Computed values

RPBE//rev-vdW-DF2 gives the reaction Al(acac)(CH3)2* → Al(CH3)2* + acac* on Rh(111) (acac: acetylacetonate) (remark: a bond is so stretched that an adsorbate may be little more than its pieces; the reactant is unbound in this method, so this means little) an intrinsic activation energy of the surface step, from the adsorbed reactant of 0.84 eV.
RPBE//rev-vdW-DF2 predicts that the reaction cyclo[C(CCH)CCHCHCHCH]* → cyclo[C(C)CCHCHCHCH]* + CH* on Mo(110) precovered with 10.7 O per nm² (supercell area of 1.12 nm²) (remark: the layer rearranges into a higher form than its reference, and a lower one may exist; the layer has a lower arrangement that the search missed; the barrier may be too high, as the path starts above the reactants' lowest state) has an intrinsic activation energy of the surface step, from the adsorbed reactant of 1.75 eV.
RPBE//rev-vdW-DF2 predicts that the reaction MoH2Cp2* → MoH2(Cp)* + (Cp)* on Si-terminated hexagonal MoSi2(10-11) (remark: DFT didn't follow the whole path) has an intrinsic activation energy of the surface step, from the adsorbed reactant of 1.14 eV and an apparent activation barrier, referenced to the gas-phase reactant of 1.16 eV.
r2SCAN+rVV10//rev-vdW-DF2 predicts that the reaction CH3CHOH* → CH3CHO* + H* on Ir(111) (remark: the same calculation in rev-vdW-DF2 missed its lab check) has an intrinsic activation energy of the surface step, from the adsorbed reactant of 0.77 eV.
rev-vdW-DF2 predicts that SiHCH3* → SiCH3* + H* on Cu(111) (remark: this method missed its lab check) has an intrinsic activation energy of the surface step, from the adsorbed reactant of 0.22 eV.
r2SCAN+rVV10//rev-vdW-DF2 predicts that SiHN(C(CH3)(NCH3))(CH3)* → SiN(C(CH3)(NCH3))(CH3)* + H* on the Si-terminated IrSi(011) surface (b < a < c) (remark: the same calculation in rev-vdW-DF2 missed its lab check) has an intrinsic activation energy of the surface step, from the adsorbed reactant of 0.68 eV.
rev-vdW-DF2 predicts that dissociation of adsorbed B2 into 2 B adatoms on the Si-terminated NbSi2(10-12) surface (remark: this method missed its lab check; the surface itself rearranges; a lower path, on which other bonds change too, may exist) has an intrinsic activation energy of the surface step, from the adsorbed reactant of 0.90 eV.
rev-vdW-DF2 gives the reaction NiCp(NO)* → Ni(NO)* + (Cp)* on Al/Ni-terminated NiAl(110) (remark: this method missed its lab check) an intrinsic activation energy of the surface step, from the adsorbed reactant of 1.62 eV and an apparent activation barrier, referenced to the gas-phase reactant of -0.48 eV.
RPBE//rev-vdW-DF2 predicts that the reaction HCl* → Cl* + H* on Si-terminated CoSi2(111) precovered with 16.1 Si per nm² (supercell area of 1.12 nm²) has an intrinsic activation energy of the surface step, from the adsorbed reactant of 0.41 eV, a reverse activation barrier from the separately adsorbed products of 1.71 eV, an apparent activation barrier, referenced to the gas-phase reactant of 0.45 eV and a change in transition-state energy from the clean surface, with both energies relative to the gas of 0.08 eV.
r2SCAN+rVV10//rev-vdW-DF2 gives CH3NCH(a) → CH3N(a) + CH(a), TiN(100), N/Ti termination (remark: the same calculation in rev-vdW-DF2 missed its lab check) an intrinsic activation energy of the surface step, from the adsorbed reactant of 1.68 eV.
RPBE//rev-vdW-DF2 gives the decomposition of surface-bound SiHCH3 to surface-bound CH3 and SiH on silicon-terminated tetragonal WSi2(112) (remark: the surface itself rearranges) an intrinsic activation energy of the surface step, from the adsorbed reactant of 1.10 eV.
RPBE//rev-vdW-DF2 gives the elementary step cyclo[C(CH2CH3)(SiH2)CHCHCHCH]* → cyclo[C(CH2CH3)(SiH)CHCHCHCH]* + H* on the Ni/Si-terminated NiSi(111) surface (remark: the surface itself rearranges; a lower path, on which other bonds change too, may exist; the barrier may be too low, as DFT didn't follow the whole path) an intrinsic activation energy of the surface step, from the adsorbed reactant of 0.33 eV.